Simulation summary

crystal; theory; remark; result
surface-bound SiCl3CH3 on silicon-terminated tetragonal WSi2(112); rev-vdW-DF2; this method missed its lab check on binding energies; "ΔG_ads (harmonic approximation, 200 °C, 10 Pa) 0.77 eV; ΔG_ads (harmonic approximation, 300 °C, 10 Pa) 1.01 eV; ΔG_ads (harmonic approximation, 400 °C, 10 Pa) 1.24 eV"
gas-phase reaction Se(OMe)2 → Se(OMe) + OMe; a collision-limit estimate on PBE0-D3(BJ); not checked against measurements; "upper-limit estimate of log10(k∞ / s⁻¹) at T = 200 °C -6.0; upper-limit estimate of log10(k∞ / s⁻¹) at T = 300 °C -1.7; upper-limit estimate of log10(k∞ / s⁻¹) at T = 400 °C 1.4"